compound & space group & functional & result \\
\hline
tetragonal SrAl$_4$ & I4/mmm, tetragonal & r2SCAN meta-GGA & transport spin polarisation P$_t$ (negative for minority spin) 0.00 %; minimum plasma energy ħω_p over all directions 2.43 eV; intraband plasma frequency maximised over crystal directions 5.06 eV; resistivity scaling figure of merit ρ$_0$ × λ 22.9 10⁻¹⁶ Ω m²; ρλ figure of merit along the optimum axis 17.6 10⁻¹⁶ Ω m²; ρλ figure of merit along the least favorable axis 57.4 10⁻¹⁶ Ω m² \\
ZrAl3-type Pd3In & I4/mmm & r2SCAN meta-GGA & transport spin polarisation P$_t$ (negative for minority spin) 0.00 %; minimum plasma energy ħω_p over all directions 3.15 eV; intraband plasma frequency maximised over crystal directions 3.31 eV; resistivity scaling figure of merit ρ$_0$ × λ 31.1 10⁻¹⁶ Ω m²; ρλ figure of merit along the optimum axis 29.3 10⁻¹⁶ Ω m²; ρλ figure of merit along the least favorable axis 35.4 10⁻¹⁶ Ω m² \\
tetragonal Mg$_2$CoAl$_8$ & P4/mmm, tetragonal & r2SCAN meta-GGA & transport spin polarisation P$_t$ (negative for minority spin) 0.00 %; minimum plasma energy ħω_p over all directions 4.89 eV; intraband plasma frequency maximised over crystal directions 6.29 eV; resistivity scaling figure of merit ρ$_0$ × λ 12.7 10⁻¹⁶ Ω m²; ρλ figure of merit along the optimum axis 11.1 10⁻¹⁶ Ω m²; ρλ figure of merit along the least favorable axis 17.9 10⁻¹⁶ Ω m² \\
orthorhombic YRh & Cmcm, orthorhombic & r2SCAN+rVV10 & transport spin polarisation P$_t$ (negative for minority spin) 0.00 %; square root of the Fermi-surface average of v_F² 4.71 10⁵ m/s; minimum plasma energy ħω_p over all directions 1.71 eV; resistivity scaling figure of merit ρ$_0$ × λ 52.6 10⁻¹⁶ Ω m²; ρλ figure of merit along the optimum axis 35.9 10⁻¹⁶ Ω m²; ρλ figure of merit along the least favorable axis 83.9 10⁻¹⁶ Ω m² \\
Sc2Ni3Si & R-3m & r2SCAN meta-GGA & transport spin polarisation P$_t$ (negative for minority spin) 0.00 %; minimum plasma energy ħω_p over all directions 3.67 eV; intraband plasma frequency maximised over crystal directions 5.82 eV; resistivity scaling figure of merit ρ$_0$ × λ 11.9 10⁻¹⁶ Ω m²; ρλ figure of merit along the optimum axis 7.8 10⁻¹⁶ Ω m²; ρλ figure of merit along the least favorable axis 16.2 10⁻¹⁶ Ω m² \\
tetragonal ZrNb$_3$C$_4$ & I4/mmm, tetragonal & r2SCAN meta-GGA & transport spin polarisation P$_t$ (negative for minority spin) 0.00 %; minimum plasma energy ħω_p over all directions 5.14 eV; intraband plasma frequency maximised over crystal directions 6.64 eV; resistivity scaling figure of merit ρ$_0$ × λ 9.4 10⁻¹⁶ Ω m²; ρλ figure of merit along the optimum axis 8.4 10⁻¹⁶ Ω m²; ρλ figure of merit along the least favorable axis 12.1 10⁻¹⁶ Ω m² \\
orthorhombic BaPd$_2$Ge & Pmmn, orthorhombic & r2SCAN+rVV10 & transport spin polarisation P$_t$ (negative for minority spin) 0.00 %; square root of the Fermi-surface average of v_F² 5.90 10⁵ m/s; minimum plasma energy ħω_p over all directions 0.99 eV; resistivity scaling figure of merit ρ$_0$ × λ 22.7 10⁻¹⁶ Ω m²; ρλ figure of merit along the optimum axis 14.9 10⁻¹⁶ Ω m²; ρλ figure of merit along the least favorable axis 198.3 10⁻¹⁶ Ω m² \\
monoclinic Rb$_2$Sb$_3$Te$_6$ & C2/m, monoclinic & r2SCAN+rVV10 & transport spin polarisation P$_t$ (negative for minority spin) 0.00 %; square root of the Fermi-surface average of v_F² 3.54 10⁵ m/s; minimum plasma energy ħω_p over all directions 0.48 eV; resistivity scaling figure of merit ρ$_0$ × λ 48.9 10⁻¹⁶ Ω m²; ρλ figure of merit along the optimum axis 32.8 10⁻¹⁶ Ω m²; ρλ figure of merit along the least favorable axis 872.9 10⁻¹⁶ Ω m² \\
MgTaN2 & I41/amd & r2SCAN meta-GGA & transport spin polarisation P$_t$ (negative for minority spin) 0.00 %; minimum plasma energy ħω_p over all directions 2.83 eV; intraband plasma frequency maximised over crystal directions 6.47 eV; resistivity scaling figure of merit ρ$_0$ × λ 12.8 10⁻¹⁶ Ω m²; ρλ figure of merit along the optimum axis 9.5 10⁻¹⁶ Ω m²; ρλ figure of merit along the least favorable axis 41.9 10⁻¹⁶ Ω m² \\
NiAs-type ScTe & P6$_3$/mmc, hexagonal & r2SCAN meta-GGA & transport spin polarisation P$_t$ (negative for minority spin) 0.00 %; minimum plasma energy ħω_p over all directions 2.66 eV; intraband plasma frequency maximised over crystal directions 3.80 eV; resistivity scaling figure of merit ρ$_0$ × λ 20.2 10⁻¹⁶ Ω m²; ρλ figure of merit along the optimum axis 13.5 10⁻¹⁶ Ω m²; ρλ figure of merit along the least favorable axis 26.8 10⁻¹⁶ Ω m² \\
hexagonal Bi$_2$Ta$_3$S$_6$ & P6$_3$/mcm, hexagonal & r2SCAN meta-GGA & transport spin polarisation P$_t$ (negative for minority spin) 0.00 %; minimum plasma energy ħω_p over all directions 2.35 eV; intraband plasma frequency maximised over crystal directions 2.54 eV; resistivity scaling figure of merit ρ$_0$ × λ 35.8 10⁻¹⁶ Ω m²; ρλ figure of merit along the optimum axis 30.3 10⁻¹⁶ Ω m²; ρλ figure of merit along the least favorable axis 56.7 10⁻¹⁶ Ω m² \\
hexagonal ZrPt$_3$ & - & r2SCAN meta-GGA & transport spin polarisation P$_t$ (negative for minority spin) 0.00 %; minimum plasma energy ħω_p over all directions 1.96 eV; intraband plasma frequency maximised over crystal directions 2.61 eV; resistivity scaling figure of merit ρ$_0$ × λ 60.6 10⁻¹⁶ Ω m²; ρλ figure of merit along the optimum axis 39.7 10⁻¹⁶ Ω m²; ρλ figure of merit along the least favorable axis 82.2 10⁻¹⁶ Ω m² \\
ScGa & Pm-3m & r2SCAN meta-GGA & transport spin polarisation P$_t$ (negative for minority spin) 0.00 %; minimum plasma energy ħω_p over all directions 3.82 eV; intraband plasma frequency maximised over crystal directions 3.82 eV; resistivity scaling figure of merit ρ$_0$ × λ 19.9 10⁻¹⁶ Ω m²; ρλ figure of merit along the optimum axis 19.9 10⁻¹⁶ Ω m²; ρλ figure of merit along the least favorable axis 19.9 10⁻¹⁶ Ω m² \\
tetragonal Ni$_4$Cu$_3$Si & I4/mmm, tetragonal & r2SCAN meta-GGA & transport spin polarisation P$_t$ (negative for minority spin) 0.00 %; minimum plasma energy ħω_p over all directions 4.79 eV; intraband plasma frequency maximised over crystal directions 6.43 eV; resistivity scaling figure of merit ρ$_0$ × λ 9.7 10⁻¹⁶ Ω m²; ρλ figure of merit along the optimum axis 6.9 10⁻¹⁶ Ω m²; ρλ figure of merit along the least favorable axis 12.1 10⁻¹⁶ Ω m² \\
tetragonal VMo$_4$Si$_3$ & I4/mcm, tetragonal & r2SCAN meta-GGA & transport spin polarisation P$_t$ (negative for minority spin) 0.00 %; minimum plasma energy ħω_p over all directions 2.97 eV; intraband plasma frequency maximised over crystal directions 3.14 eV; resistivity scaling figure of merit ρ$_0$ × λ 17.8 10⁻¹⁶ Ω m²; ρλ figure of merit along the optimum axis 17.5 10⁻¹⁶ Ω m²; ρλ figure of merit along the least favorable axis 18.6 10⁻¹⁶ Ω m² \\
rhombohedral Pt$_2$Te$_3$ & R$\bar{3}$m, rhombohedral & r2SCAN meta-GGA & transport spin polarisation P$_t$ (negative for minority spin) 0.00 %; minimum plasma energy ħω_p over all directions 2.44 eV; intraband plasma frequency maximised over crystal directions 4.15 eV; resistivity scaling figure of merit ρ$_0$ × λ 26.3 10⁻¹⁶ Ω m²; ρλ figure of merit along the optimum axis 20.6 10⁻¹⁶ Ω m²; ρλ figure of merit along the least favorable axis 58.8 10⁻¹⁶ Ω m² \\